First-principles data

When BiBr3 (C2/m) is calculated with HSE, the calculated least direct gap is 3.45 eV.
When rhombohedral CuSr2O2Cl (R-3m, rhombohedral) is calculated with HSE, the calculated band gap is 4.2 eV.
We ran r²SCAN on tetragonal ZnIrB (P4/nmm, tetragonal) and found that its energy of formation is -0.3 eV/atom.
We ran r2SCAN+rVV10 on cubic Ir4Ca3Ge4 (I-43m, cubic) and found that its energy of formation is -0.7 eV/atom.
We ran vdW-DF-cx on Ba2IrI2 (P-3m1) and found that its density is 5.78 g/cm³, its energy above competing phases is 589 meV/atom and its states at Fermi level is 1.53 per eV per atom.
We ran GGA-PBE on H in Cu doped with 8 ppm Ti at T = 160 °C and found that its migration barrier is 0.355 eV and its trap's binding energy is 0.177 eV.
We ran r²SCAN on Nb2CAs MAX phase (P63/mmc) and found that its net moment is 0.0 μB/atom.
When Al3Sc containing 6% hafnium in place of scandium is calculated with GGA-PBE, the antiphase boundary energy on the glide plane is 482 mJ/m², the antiphase boundary energy on the cross-slip plane is 274 mJ/m², the change of the lattice constant by the solute is -0.185 % and the site-exchange energy is 3.28 eV.